Computed values

Compound; Symmetry; System; Method; Remark; Result
RuCd2Cl6 (001) surface; C2/m, monoclinic; -; r2SCAN meta-GGA; -; E_vac − E_VBM 5.76 eV
Sr2KSi2PN6; P2_1/c, monoclinic; -; DFT (PBEsol); -; "calculated density 3.85 g/cm³; ΔE vs. competing phases 10 meV atom⁻¹"
Mn2MgBaKAs3; P4/nmm, tetragonal; -; r2SCAN+rVV10; -; magnetization M 0.00 μB per atom
Os3AsP5; Pmn21; (011) surface; r2SCAN+rVV10; may be polar; E_surf 2.32 J m⁻²
GaAuO2; P6_3/mmc, hexagonal; -; r2SCAN meta-GGA; -; "shear modulus of elasticity 60 GPa; elastic modulus 162 GPa"
triclinic FeVO4; P-1; -; r2SCAN+U+rVV10; -; "shear modulus of elasticity 43 GPa; elastic modulus 112 GPa"
Na2Ca2SiTe; R-3m; -; G0W0 from r2SCAN (with r2SCAN's spin-orbit coupling added); -; "calculated spin-orbit-corrected G0W0 minimum direct gap 1.73 eV; calculated minimum direct gap minus fundamental gap from G0W0 with spin-orbit coupling 0.00 eV"
SrB2C2 (001) surface; I4/mcm, tetragonal; -; r2SCAN meta-GGA; may be polar; E_surf 1.74 J m⁻²
alpha-InCuSe2; -; neutral Cu-site vacancy (VCu); r2SCAN+rVV10; -; change in total cell magnetization due to one vacancy 0.00 Bohr magnetons
Ti5In2O12; C2/m, monoclinic; -; r2SCAN, with faces that a learned potential relaxed and DFT didn't; -; nanoparticle formation energy ΔEf at a size of 5 nm, using slab models relaxed only with a machine-learned interatomic potential -2.802 eV atom⁻¹
NaGa2AlAs2Te2; P-4m2; -; r2SCAN+rVV10; -; magnetization M 0.00 μB per atom
Pt7IrTi8Ge8; F-43m, cubic; -; r2SCAN meta-GGA; -; magnetization M 0.00 μB per atom